Crystal; Symmetry; System; Theory; Remark; Binding energy of the complex ((Al_Si-B_Si)^× from Al_Si^× + B_Si^×, positive means attraction) [eV]
alpha-quartz SiO2; P3_221; B-Al pair (B_Si–Al_Si); DFT (r2SCAN); the host may rearrange around Al_Si–B_Si(0); 0.66